Hf4ZnC2S (P-6m2) by DFT-r2SCAN -> plasma frequency 3.63 eV, rms Fermi velocity 4.63 ×10⁵ m/s, resistivity times mean free path 18.5 ×10⁻¹⁶ Ω m², lowest plasma frequency 1.70 eV, highest plasma frequency 4.28 eV, resistivity times mean free path along best axis 13.8 ×10⁻¹⁶ Ω m²
tetragonal Ag3 Ba2 In4 Sn1 (P-4m2) by DFT-r2SCAN -> plasma frequency 4.25 eV, rms Fermi velocity 6.40 ×10⁵ m/s, resistivity times mean free path 18.1 ×10⁻¹⁶ Ω m², lowest plasma frequency 2.97 eV, highest plasma frequency 4.76 eV, resistivity times mean free path along best axis 14.5 ×10⁻¹⁶ Ω m²
orthorhombic Bi2 Pd1 Sr1 (Cmcm) by r²SCAN+rVV10 -> plasma frequency 3.97 eV, rms Fermi velocity 6.98 ×10⁵ m/s, resistivity times mean free path 23.1 ×10⁻¹⁶ Ω m², lowest plasma frequency 2.38 eV, highest plasma frequency 5.05 eV, resistivity times mean free path along best axis 15.3 ×10⁻¹⁶ Ω m²
hexagonal ordered Hf0.5Zr0.5P (P63mc) by DFT-r2SCAN -> plasma frequency 3.22 eV, rms Fermi velocity 4.97 ×10⁵ m/s, resistivity times mean free path 25.9 ×10⁻¹⁶ Ω m², lowest plasma frequency 2.42 eV, highest plasma frequency 3.56 eV, resistivity times mean free path along best axis 22.1 ×10⁻¹⁶ Ω m²
monoclinic Hf1 Ni1 Si2 Zr1 (C2/m) by DFT-r2SCAN -> plasma frequency 2.91 eV, rms Fermi velocity 2.80 ×10⁵ m/s, resistivity times mean free path 19.4 ×10⁻¹⁶ Ω m², lowest plasma frequency 2.66 eV, highest plasma frequency 3.20 eV, resistivity times mean free path along best axis 16.7 ×10⁻¹⁶ Ω m²
monoclinic B1 Co4 P3 (Pm) by DFT-r2SCAN -> plasma frequency 3.60 eV, rms Fermi velocity 5.38 ×10⁵ m/s, resistivity times mean free path 20.8 ×10⁻¹⁶ Ω m², lowest plasma frequency 2.62 eV, highest plasma frequency 4.70 eV, resistivity times mean free path along best axis 11.9 ×10⁻¹⁶ Ω m²
LaIrGa6 (P4/mmm) by DFT-r2SCAN -> plasma frequency 4.94 eV, rms Fermi velocity 7.21 ×10⁵ m/s, resistivity times mean free path 15.3 ×10⁻¹⁶ Ω m², lowest plasma frequency 4.24 eV, highest plasma frequency 5.25 eV, resistivity times mean free path along best axis 13.3 ×10⁻¹⁶ Ω m²
tetragonal Ni5 Se1 Zn1 (P4/mmm) by DFT-r2SCAN -> plasma frequency 1.85 eV, rms Fermi velocity 2.23 ×10⁵ m/s, resistivity times mean free path 36.6 ×10⁻¹⁶ Ω m², lowest plasma frequency 1.74 eV, highest plasma frequency 2.04 eV, resistivity times mean free path along best axis 34.0 ×10⁻¹⁶ Ω m²
rhombohedral As2 Pb1 Sn2 (R-3m) by r²SCAN+rVV10 -> plasma frequency 4.51 eV, rms Fermi velocity 8.92 ×10⁵ m/s, resistivity times mean free path 23.0 ×10⁻¹⁶ Ω m², lowest plasma frequency 4.15 eV, highest plasma frequency 5.15 eV, resistivity times mean free path along best axis 18.6 ×10⁻¹⁶ Ω m²
hexagonal Ba1 In5 (P6/mmm) by DFT-r2SCAN -> plasma frequency 5.44 eV, rms Fermi velocity 7.94 ×10⁵ m/s, resistivity times mean free path 14.3 ×10⁻¹⁶ Ω m², lowest plasma frequency 3.34 eV, highest plasma frequency 6.23 eV, resistivity times mean free path along best axis 11.4 ×10⁻¹⁶ Ω m²
rhombohedral Fe9 Hf1 Zr2 (R-3m) by DFT-r2SCAN -> plasma frequency 3.04 eV, rms Fermi velocity 3.58 ×10⁵ m/s, resistivity times mean free path 19.9 ×10⁻¹⁶ Ω m², lowest plasma frequency 2.62 eV, highest plasma frequency 3.23 eV, resistivity times mean free path along best axis 17.6 ×10⁻¹⁶ Ω m²
LaPtGe (Imm2) by DFT-r2SCAN -> plasma frequency 2.84 eV, rms Fermi velocity 4.29 ×10⁵ m/s, resistivity times mean free path 30.3 ×10⁻¹⁶ Ω m², lowest plasma frequency 2.36 eV, highest plasma frequency 3.11 eV, resistivity times mean free path along best axis 26.6 ×10⁻¹⁶ Ω m²
tetragonal Mn2 Ti3 W1 (P4/mmm) by DFT-r2SCAN -> plasma frequency 3.74 eV, rms Fermi velocity 2.83 ×10⁵ m/s, resistivity times mean free path 10.7 ×10⁻¹⁶ Ω m², lowest plasma frequency 1.57 eV, highest plasma frequency 4.44 eV, resistivity times mean free path along best axis 7.79 ×10⁻¹⁶ Ω m²
Mo4Al (I4/m) by DFT-r2SCAN -> plasma frequency 3.98 eV, rms Fermi velocity 4.16 ×10⁵ m/s, resistivity times mean free path 13.9 ×10⁻¹⁶ Ω m², lowest plasma frequency 3.89 eV, highest plasma frequency 4.16 eV, resistivity times mean free path along best axis 13.6 ×10⁻¹⁶ Ω m²
orthorhombic Nb4 P3 (Cmcm) by DFT-r2SCAN -> plasma frequency 2.51 eV, rms Fermi velocity 3.00 ×10⁵ m/s, resistivity times mean free path 25.1 ×10⁻¹⁶ Ω m², lowest plasma frequency 2.24 eV, highest plasma frequency 2.86 eV, resistivity times mean free path along best axis 20.8 ×10⁻¹⁶ Ω m²
hexagonal Ag2 Pd1 Pt1 (P63/mmc) by DFT-r2SCAN -> plasma frequency 6.44 eV, rms Fermi velocity 7.65 ×10⁵ m/s, resistivity times mean free path 9.62 ×10⁻¹⁶ Ω m², lowest plasma frequency 4.93 eV, highest plasma frequency 7.08 eV, resistivity times mean free path along best axis 7.78 ×10⁻¹⁶ Ω m²